Computed values

DFT (LDA) predicts that VFe (space group Pm-3m) has an elastic stiffness coefficient c$_{12}$ of 249.1 GPa, an elastic stiffness coefficient c$_{44}$ of 72.34 GPa, a largest atomic spin magnetic moment of 0.664 Bohr magnetons, a Poisson's ratio (Voigt–Reuss–Hill average) of 0.413, a longitudinal wave velocity of the polycrystalline aggregate of 6.466 km s⁻¹ and an isotropic aggregate V$_S$ of 2.494 km s⁻¹. When it is measured, the ordered moment is 0.9 μB (for Fe, ordered alloy, sublattice average, slight atomic disorder, neutron diffraction).

DFT-PBEsol gives IrCo2Al (space group P4/mmm) an elastic stiffness coefficient c$_{12}$ of 85.73 GPa, an elastic stiffness coefficient c$_{13}$ of 207.8 GPa, an elastic stiffness coefficient c$_{33}$ of 269.3 GPa, an elastic stiffness coefficient c$_{44}$ of 174.1 GPa, a Drude ħω_p (rms average over x, y and z) of 5.220 eV and an ab-plane unscreened plasma frequency of 5.738 eV.

WC predicts that intermetallic MnFe (space group Pm-3m) has an elastic stiffness coefficient c$_{12}$ of 220.7 GPa, an elastic stiffness coefficient c$_{44}$ of 174.0 GPa, a largest atomic spin magnetic moment of 1.668 Bohr magnetons, a Poisson's ratio (Voigt–Reuss–Hill average) of 0.313, a longitudinal wave velocity of the polycrystalline aggregate of 6.885 km s⁻¹ and an isotropic aggregate V$_S$ of 3.590 km s⁻¹.

DFT-PBEsol predicts that Fe$_3$Sb (iron antimonide) (space group Pm-3m) has an elastic stiffness coefficient c$_{12}$ of 114.5 GPa, an elastic stiffness coefficient c$_{44}$ of 73.90 GPa, a largest atomic spin magnetic moment of 2.347 Bohr magnetons, a Poisson's ratio (Voigt–Reuss–Hill average) of 0.342, a longitudinal wave velocity of the polycrystalline aggregate of 4.592 km s⁻¹ and an isotropic aggregate V$_S$ of 2.251 km s⁻¹.